r²SCAN predicts that TaPd5Cu2 (I4/mmm, No. 139) has an unscreened plasma frequency of 3.34 eV, a Fermi velocity vF (rms) of 4.42 ×10⁵ m/s, a product of electrical resistivity ρ and carrier mean free path λ of 21.4 ×10⁻¹⁶ Ω m², a minimum plasma frequency of 3.16 eV, an ωp,max of 3.68 eV and a ρ × λ (best axis) of 21.3 ×10⁻¹⁶ Ω m².

r²SCAN gives TiNi6Cu (P4/mmm, No. 123) an unscreened plasma frequency of 3.84 eV, a Fermi velocity vF (rms) of 2.84 ×10⁵ m/s, a product of electrical resistivity ρ and carrier mean free path λ of 11.0 ×10⁻¹⁶ Ω m², a minimum plasma frequency of 3.71 eV, an ωp,max of 4.10 eV and a ρ × λ (best axis) of 9.32 ×10⁻¹⁶ Ω m².

r²SCAN predicts that La2PtAu3Ga4 (P-4m2, No. 115) has an unscreened plasma frequency of 4.31 eV, a Fermi velocity vF (rms) of 5.38 ×10⁵ m/s, a product of electrical resistivity ρ and carrier mean free path λ of 15.0 ×10⁻¹⁶ Ω m², a minimum plasma frequency of 2.26 eV, an ωp,max of 5.04 eV and a ρ × λ (best axis) of 11.1 ×10⁻¹⁶ Ω m².

r²SCAN predicts that Ta2Zn3Al3 (Pmmm, No. 47) has an unscreened plasma frequency of 5.28 eV, a Fermi velocity vF (rms) of 7.38 ×10⁵ m/s, a product of electrical resistivity ρ and carrier mean free path λ of 14.5 ×10⁻¹⁶ Ω m², a minimum plasma frequency of 5.17 eV, an ωp,max of 5.34 eV and a ρ × λ (best axis) of 13.0 ×10⁻¹⁶ Ω m².

r²SCAN gives Gd2CoAl4Ge2 (I4/mmm) an unscreened plasma frequency of 2.67 eV, a Fermi velocity vF (rms) of 4.88 ×10⁵ m/s, a product of electrical resistivity ρ and carrier mean free path λ of 34.9 ×10⁻¹⁶ Ω m², a minimum plasma frequency of 1.37 eV, an ωp,max of 3.12 eV and a ρ × λ (best axis) of 25.3 ×10⁻¹⁶ Ω m².

r²SCAN predicts that TiV3B4 (Pmm2) has an unscreened plasma frequency of 3.43 eV, a Fermi velocity vF (rms) of 3.75 ×10⁵ m/s, a product of electrical resistivity ρ and carrier mean free path λ of 16.5 ×10⁻¹⁶ Ω m², a minimum plasma frequency of 2.91 eV, an ωp,max of 4.05 eV and a ρ × λ (best axis) of 12.4 ×10⁻¹⁶ Ω m².

r²SCAN gives La3Ru2Sn7 (Cmmm) an unscreened plasma frequency of 2.83 eV, a Fermi velocity vF (rms) of 3.87 ×10⁵ m/s, a product of electrical resistivity ρ and carrier mean free path λ of 25.8 ×10⁻¹⁶ Ω m², a minimum plasma frequency of 2.03 eV, an ωp,max of 3.19 eV and a ρ × λ (best axis) of 20.8 ×10⁻¹⁶ Ω m².

r²SCAN gives BiMgPtO6 (P42nm, No. 102) an unscreened plasma frequency of 0.51 eV, a Fermi velocity vF (rms) of 0.83 ×10⁵ m/s, a product of electrical resistivity ρ and carrier mean free path λ of 170 ×10⁻¹⁶ Ω m², a minimum plasma frequency of 0.29 eV, an ωp,max of 0.59 eV and a ρ × λ (best axis) of 130 ×10⁻¹⁶ Ω m².

r²SCAN predicts that La2Pt4SbAs3 (P-4m2, No. 115) has an unscreened plasma frequency of 3.75 eV, a Fermi velocity vF (rms) of 6.30 ×10⁵ m/s, a product of electrical resistivity ρ and carrier mean free path λ of 23.2 ×10⁻¹⁶ Ω m², a minimum plasma frequency of 2.73 eV, an ωp,max of 4.17 eV and a ρ × λ (best axis) of 18.5 ×10⁻¹⁶ Ω m².

r²SCAN gives La2YGa2 (P4/mbm, No. 127) an unscreened plasma frequency of 2.75 eV, a Fermi velocity vF (rms) of 2.84 ×10⁵ m/s, a product of electrical resistivity ρ and carrier mean free path λ of 19.9 ×10⁻¹⁶ Ω m², a minimum plasma frequency of 2.57 eV, an ωp,max of 3.08 eV and a ρ × λ (best axis) of 16.2 ×10⁻¹⁶ Ω m².

r²SCAN predicts that LaYPt4Sn2 (P-6m2, No. 187) has an unscreened plasma frequency of 4.75 eV, a Fermi velocity vF (rms) of 6.27 ×10⁵ m/s, a product of electrical resistivity ρ and carrier mean free path λ of 14.5 ×10⁻¹⁶ Ω m², a minimum plasma frequency of 3.20 eV, an ωp,max of 5.36 eV and a ρ × λ (best axis) of 11.8 ×10⁻¹⁶ Ω m².

r²SCAN predicts that ScCu5In7 (Imm2, No. 44) has an unscreened plasma frequency of 4.70 eV, a Fermi velocity vF (rms) of 7.45 ×10⁵ m/s, a product of electrical resistivity ρ and carrier mean free path λ of 17.8 ×10⁻¹⁶ Ω m², a minimum plasma frequency of 4.42 eV, an ωp,max of 4.89 eV and a ρ × λ (best axis) of 16.4 ×10⁻¹⁶ Ω m².

r2SCAN+rVV10 gives La4SnTe2Se (P2/m, No. 10) an unscreened plasma frequency of 3.26 eV, a Fermi velocity vF (rms) of 5.43 ×10⁵ m/s, a product of electrical resistivity ρ and carrier mean free path λ of 26.2 ×10⁻¹⁶ Ω m², a minimum plasma frequency of 3.06 eV, an ωp,max of 3.54 eV and a ρ × λ (best axis) of 23.5 ×10⁻¹⁶ Ω m².

r²SCAN gives Sr2Ca3Au4 (P21/c, No. 14) an unscreened plasma frequency of 2.64 eV, a Fermi velocity vF (rms) of 3.79 ×10⁵ m/s, a product of electrical resistivity ρ and carrier mean free path λ of 28.6 ×10⁻¹⁶ Ω m², a minimum plasma frequency of 2.37 eV, an ωp,max of 2.93 eV and a ρ × λ (best axis) of 24.4 ×10⁻¹⁶ Ω m².

r²SCAN gives Ni9Si4B2 (I-42m, No. 121) an unscreened plasma frequency of 3.00 eV, a Fermi velocity vF (rms) of 3.31 ×10⁵ m/s, a product of electrical resistivity ρ and carrier mean free path λ of 19.2 ×10⁻¹⁶ Ω m², a minimum plasma frequency of 2.05 eV, an ωp,max of 4.32 eV and a ρ × λ (best axis) of 9.76 ×10⁻¹⁶ Ω m².

r²SCAN gives La6FePd2 (P21/c, No. 14) an unscreened plasma frequency of 1.78 eV, a Fermi velocity vF (rms) of 1.96 ×10⁵ m/s, a product of electrical resistivity ρ and carrier mean free path λ of 32.4 ×10⁻¹⁶ Ω m², a minimum plasma frequency of 1.70 eV, an ωp,max of 1.91 eV and a ρ × λ (best axis) of 29.0 ×10⁻¹⁶ Ω m².